DFT results

Mg2PbSiSb4 (#82), (001)-plane biaxial strain: -1.6% by PET-MAD-S 1.6+D3(BJ) (machine-learned potential) => energy difference ΔE with respect to the unstrained lattice 2.619 meV atom⁻¹, average in-plane normal stress (+ tensile, − compressive) -0.812 GPa
hexagonal HgO, (11-20)-plane biaxial strain: +4.5% by SevenNet-0+D3(BJ) (machine-learned potential) => energy difference ΔE with respect to the unstrained lattice 11.68 meV atom⁻¹, average in-plane normal stress (+ tensile, − compressive) 2.294 GPa
GeSe (#166), [1-100], [11-20] shear strain component = +3.6% by rVV10 => energy difference ΔE with respect to the unstrained lattice 3.389 meV atom⁻¹, τ 1.185 GPa
InSnSb (P3m1), +1.5% uniaxial strain along [0001] by HSEsol+SOC (remark: doubtful) => energy difference ΔE with respect to the unstrained lattice 0.679 meV atom⁻¹
InAlPAs (#160), (0001)-plane biaxial strain: +3% by GFN1-xTB (tight binding) => energy difference ΔE with respect to the unstrained lattice 14.83 meV atom⁻¹, average in-plane normal stress (+ tensile, − compressive) 3.216 GPa
CdInPS (#160), uniaxial [0001] strain of -1.2% by r²SCAN => energy difference ΔE with respect to the unstrained lattice 1.122 meV atom⁻¹, tension-positive uniaxial stress -1.091 GPa
In3BN3P (#156), (11-20)-plane biaxial strain: -2% by N12 => energy difference ΔE with respect to the unstrained lattice 10.59 meV atom⁻¹, average in-plane normal stress (+ tensile, − compressive) -5.750 GPa
NaCl-type MgSe, [110], [001] shear strain component = +3.6% by SCAN+rVV10 => energy difference ΔE with respect to the unstrained lattice 4.068 meV atom⁻¹, τ 1.783 GPa
In4GaPAs4 (#160), under biaxial strain of +4.5% in the (0001) plane, other dimensions fixed by PET-OMat-S (machine-learned potential) => energy difference ΔE with respect to the unstrained lattice 39.37 meV atom⁻¹, average in-plane normal stress (+ tensile, − compressive) 4.495 GPa
NiWO4 (#13), (001)-plane biaxial strain: -1% by SevenNet-0 (machine-learned potential) (remark: not the ground state) => energy difference ΔE with respect to the unstrained lattice 1.478 meV atom⁻¹, average in-plane normal stress (+ tensile, − compressive) -2.115 GPa
ordered Sn0.5Ge0.25Si0.25 (#5), +2.4% [100] uniaxial strain, lateral dimensions fixed by HSE06 => energy difference ΔE with respect to the unstrained lattice 5.741 meV atom⁻¹, tension-positive uniaxial stress 2.718 GPa
CaO2 (#71), under biaxial strain of -2.25% in the (100) plane, other dimensions fixed by SCAN => energy difference ΔE with respect to the unstrained lattice 11.97 meV atom⁻¹, average in-plane normal stress (+ tensile, − compressive) -6.422 GPa
ordered Ga0.75Al0.25Sb (#38), uniaxial [001] strain of +1.2% by LDA => energy difference ΔE with respect to the unstrained lattice 0.802 meV atom⁻¹, tension-positive uniaxial stress 0.775 GPa
MgZn4Se5 (I-4m2), -4.5% biaxial strain in the (001) plane by vdW-DF2 => energy difference ΔE with respect to the unstrained lattice 22.13 meV atom⁻¹, average in-plane normal stress (+ tensile, − compressive) -3.142 GPa
Cs4TlI4Cl (#79), uniaxial [100] strain of +1.6% by LDA => energy difference ΔE with respect to the unstrained lattice 0.727 meV atom⁻¹, tension-positive uniaxial stress 0.307 GPa
chalcopyrite ZnSiSb2, (100)-plane biaxial strain: +1% by PBEsol => energy difference ΔE with respect to the unstrained lattice 1.449 meV atom⁻¹, average in-plane normal stress (+ tensile, − compressive) 0.848 GPa